| Compound | Space group | Case | Method | Remark | Result |
|---|---|---|---|---|---|
| TaRuN | P4/nmm | neutral V_Ru, 24-atom cell | PBE | - | mean density of states in a window of roughly ±0.4 eV centred on EF 0.586 states/eV per atom |
| HfZrO4 | P2_1/m | (010) surface plane, 5.4 Å film | PBE | doubtful: it includes the strain energy of another functional's geometry | specific surface energy 1.65 J/m² |
| SnCdSeTe | R3m | Ga_Sn, 1 in 7 | rVV10 | doubtful | mean density of states in a window of roughly ±0.4 eV centred on EF 0.223 states/eV per atom |
| MgCdSSe | P3m1 | (11-20) surface plane, 6.2 Å film | PBE0@PBE | - | ionization potential 6.97 eV |
| PdGa5 | I4/mcm | - | optB88-vdW | doubtful | mean density of states in a window of roughly ±0.4 eV centred on EF 0.253 states/eV per atom |
| HfZrTi2N4 | Pmmm | neutral V_Hf, 32-atom cell | r2SCAN+rVV10+SOC | - | mean density of states in a window of roughly ±0.4 eV centred on EF 0.383 states/eV per atom |
| ThRu3B2 | P6/mmm | - | PET-MAD-S 1.6 (machine-learned potential) | - | bulk modulus 224 GPa |
| PtNiGeSi | Pmn2_1 | (100) surface plane, 3.6 Å film | PBE | - | average nearest-neighbour interatomic distance 2.386 Å; z_max − z_min of the slab's atomic positions 2.962 Å; minimum distance between any two atoms 2.342 Å |